When a C atom (in a molecule with no bond to the surface; bonded to 2 H, O and C; one of 4 alike) of intact adsorbed Si(OEt)4 on β-Si<sub>3</sub>N<sub>4</sub>(0001) surface with 6.0 NH<sub>2</sub> and 6.0 NH groups per nm² (θ = 0.67 nm⁻²) is calculated with r2SCAN ΔSCF on r2SCAN+rVV10 geometries (remark: not checked against measurements), the C 1s binding energy shift relative to the C bonded to 2 H, O and C in Si(OEt)4 vapor is -0.97 eV, the initial-state part of the C 1s shift (relative to C bonded to 2 H, O and C in gaseous Si(OEt)4) is -0.03 eV and the final-state (screening) part of the C 1s shift (relative to C bonded to 2 H, O and C in gaseous Si(OEt)4) is -0.94 eV.

When the Co_Sc substitutional defect at the Al<sub>3</sub>Sc(111)/Ti(0001) coincidence-lattice interface (in place of scandium at 3.6 Å from the interface, solute coverage of one atom per 0.87 nm², 1 surface cells matched to 4, twisted by 0°, titanium under -1.6% and -1.6% strain) is calculated with r²SCAN (remark: not checked against measurements; an idealized interface, with no sites tried inside the Ti), the solute binding energy relative to a substitutional site in bulk Al<sub>3</sub>Sc, negative if bound is 0.01 eV.

When a surface F atom (bonded to Hf; accepting an H bond from O; 1.6 Å below the adsorbate-free surface's top heavy atom) beside intact adsorbed iPrOH on amorphous HfO2 with 6.7 F per nm² (coverage 0.84 per nm²) is calculated with HSE06 ΔSCF on r2SCAN+rVV10 geometries (remark: its lab check passed, but had no case like this; one small patch, and a learned potential made the glass; the surface is metastable, as it has a lower form; a bond of the surface opens), the F 1s binding energy (referenced to the vacuum level of the adsorbate-free surface, calibrated to one measured line) is 690.76 eV.

When WOF<sub>4</sub> adsorbed on (112)-oriented, Si-terminated tetragonal WSi<sub>2</sub> after prior adsorption of 7.2 H atoms/nm² (lateral cell area: 1.24 nm²) is calculated with rev-vdW-DF2 (remark: this method missed its lab check on clean surfaces), the adsorbate binding energy (negative = attractive) is -0.49 eV.

We ran r²SCAN on Ru<sub>2</sub>Al<sub>3</sub> (I4/mmm) (Os<sub>2</sub>Al<sub>3</sub>-type crystal, [110] tensile test, cell otherwise free to relax) (remark: past the first instability in r2SCAN) and found that its lateral strain in the [001] direction at 10% elongation is -2.0 %, its lateral strain in the [001] direction at 12.5% elongation is -2.2 %, its lateral strain in the [001] direction at 15% elongation is -2.4 %, its lateral strain in the [001] direction at 17.5% elongation is -2.5 %, its lateral strain in the [001] direction at 20% elongation is -2.5 % and its lateral strain in the [001] direction at 22.5% elongation is -2.7 %.

We ran RPBE//rev-vdW-DF2 on CHNC adsorbed on Al/Ru-terminated RuAl(110) (remark: the same calculation in rev-vdW-DF2 missed its lab check) and found that its formation energy relative to CH<sub>4</sub>(g), NH<sub>3</sub>(g) and H<sub>2</sub>(g) is 4.15 eV.

We ran harmonic transition-state theory on r2SCAN+rVV10//rev-vdW-DF2 on the splitting of the cyclic adsorbate CH<sub>2</sub>CH<sub>2</sub>CHCHCH into adsorbed CpH and one hydrogen adatom on the aluminum-terminated (10-11) facet of Ni<sub>2</sub>Al<sub>3</sub> (remark: the same calculation in rev-vdW-DF2 missed its lab check on barriers) and found that its log10 of the forward rate constant in s⁻¹ at 200 °C is 2.3, its log10 of the forward rate constant in s⁻¹ at 300 °C is 4.2, its log10 of the forward rate constant in s⁻¹ at 400 °C is 5.6 and its log10 of the reverse rate constant in s⁻¹ at 300 °C, per site at unit coverages is 2.4.

We ran HSE on a vacancy of S in zinc-blende ZnS (F-43m) (net spin 0 μB at charge 0 and 1 μB at charge -1) (remark: such values missed their lab check) and found that its Franck–Condon energy E<sub>FC</sub> in final charge state 0, from the ground-state geometry of initial charge state -1 is 0.79 eV, its Huang-Rhys parameter for charge state 0, from the relaxed geometry of charge state -1 is 55, its energy of the effective phonon mode at charge 0, 1D configuration coordinate for the 0/-1 transition is 13 meV, its energy of the effective phonon mode at charge -1, 1D configuration coordinate for the 0/-1 transition is 15 meV and its PL band width W(0 K) for hole capture by the -1 state is 0.27 eV.